Compound & Symmetry & Case & Theory & Result \\
\hline
CaAl$_{2}$Ge$_{2}$ & P$\bar{3}$m1 & uniaxial strain ε = +1.6% along [0001] & PET-OMAD-S (machine-learned potential) & elastic strain energy 1.425 meV per atom; uniaxial normal stress (compression negative) 1.343 GPa \\
3C-SiC & F-43m & +1.2% uniaxial strain along [110] & MACE-MPA-0 (machine-learned potential) & elastic strain energy 1.863 meV per atom; uniaxial normal stress (compression negative) 4.700 GPa \\
Mg$_{6}$ZnS$_{7}$ & R$\bar{3}$m & -0.75% biaxial strain parallel to (0001) & DFT-PBE & elastic strain energy 1.048 meV per atom; average in-plane stress (tensile positive) -1.279 GPa \\
EuAg$_{5}$ & P6/mmm & +1% biaxial strain parallel to (0001) & PET-OMat-S (machine-learned potential) & elastic strain energy 1.210 meV per atom; average in-plane stress (tensile positive) 0.865 GPa \\
Mo2S3Se & - & sheet, -2.4% biaxial strain in its plane & DFT-PBEsol & elastic strain energy 18.71 meV per atom; avg. in-plane σ$_{2D}$ (tension > 0) -4.378 N/m \\
Hf$_{5}$ZrN$_{6}$ & P$\bar{6}$2m & uniaxial strain ε = +0.75% along [0001] & CHGNet 0.3.0 (machine-learned potential) & elastic strain energy 0.470 meV per atom; uniaxial normal stress (compression negative) 1.730 GPa \\
S$_4$VW & - & atomically thin sheet, +3% biaxial strain in its plane & PET-OMat-S (machine-learned potential) & elastic strain energy 24.73 meV per atom; avg. in-plane σ$_{2D}$ (tension > 0) 4.316 N/m \\
SnSiO4 & P2 & +0.8% biaxial strain in the (100) plane & DFT-PBE & elastic strain energy 0.154 meV per atom; average in-plane stress (tensile positive) 0.454 GPa \\
A-type lanthanum oxide & - & -0.8% biaxial strain parallel to (0001) & DFT-PBEsol & elastic strain energy 1.600 meV per atom; average in-plane stress (tensile positive) -1.941 GPa \\
TiSiC$_{2}$ & P6$_{3}$mc & +3% biaxial strain parallel to (0001) & DFT-PBEsol & elastic strain energy 24.02 meV per atom; average in-plane stress (tensile positive) 10.75 GPa \\
ordered Sn$_{0.25}$Ge$_{0.75}$ & P3m1 & applied [1$\bar{1}$00]–[11$\bar{2}$0] shear of +4.5% & r2SCAN+rVV10 & elastic strain energy 6.477 meV per atom; tangential stress 1.760 GPa \\
gallium tantalate & Cmc2$_{1}$ & +2% biaxial strain in (010), no Poisson relaxation & PET-OMat-S (machine-learned potential) & elastic strain energy 8.511 meV per atom; average in-plane stress (tensile positive) 4.950 GPa \\
hexagonal-diamond germanium & P6$_{3}$/mmc & -0.75% biaxial strain parallel to (0001) & DFT-r2SCAN & elastic strain energy 1.568 meV per atom; average in-plane stress (tensile positive) -1.484 GPa \\
2H-tungsten diselenide & P6$_{3}$/mmc & -1% biaxial strain parallel to (0001) & DFT (LDA) & elastic strain energy 3.121 meV per atom; average in-plane stress (tensile positive) -2.556 GPa \\
CrMo$_2$N$_4$V & P-3m1, No. 164 & -3.6% biaxial strain in the (0001) plane & SevenNet-0 (machine-learned potential) & elastic strain energy 64.08 meV per atom; average in-plane stress (tensile positive) -32.63 GPa \\
Cu5FeSe6 & P3m1 & +3% biaxial strain in the (0001) plane, other dimensions held & PET-OMat-S (machine-learned potential) & elastic strain energy 13.81 meV per atom; average in-plane stress (tensile positive) 3.408 GPa \\
Ta$_{2}$MoReS$_{8}$ & Cm & +1.2% biaxial strain parallel to (100) & r2SCAN+D3(BJ) & elastic strain energy 4.182 meV per atom; average in-plane stress (tensile positive) 3.194 GPa \\
BaSrHf2O6 & P4/mmm & +1% uniaxial strain along [001], other dimensions held & DFT-r2SCAN & elastic strain energy 1.381 meV per atom; uniaxial normal stress (compression negative) 3.419 GPa \\
In3GaSe3S & P3m1 & +3% biaxial strain in the (0001) plane & PET-MAD-S 1.6+D3(BJ) (machine-learned potential) & elastic strain energy 13.56 meV per atom; average in-plane stress (tensile positive) 2.517 GPa \\
Ba$_{4}$InNbO$_{8}$ & C2/m & +1% biaxial strain parallel to (100) & DFT-PBE & elastic strain energy 1.509 meV per atom; average in-plane stress (tensile positive) 1.597 GPa \\
Sr$_{2}$CaF$_{6}$ & Immm & +1.2% biaxial strain parallel to (001) & DFT-PBEsol & elastic strain energy 1.715 meV per atom; average in-plane stress (tensile positive) 1.517 GPa \\
ordered PbZr$_{0.5}$Ti$_{0.5}$O$_{3}$ & P4mm & uniaxial strain ε = +1% along [110] & CHGNet 0.3.0 (machine-learned potential) & elastic strain energy 0.484 meV per atom; uniaxial normal stress (compression negative) 1.176 GPa \\
Ba$_{2}$BiSbO$_{6}$ & R$\bar{3}$ & +1.6% biaxial strain in (10$\bar{1}$0), no Poisson relaxation & DFT-PBEsol & elastic strain energy 6.383 meV per atom; average in-plane stress (tensile positive) 4.091 GPa \\
rocksalt lithium chloride & - & uniaxial [001] strain of +1.6%, laterally clamped & DFT-PBE & elastic strain energy 0.668 meV per atom; uniaxial normal stress (compression negative) 0.759 GPa \\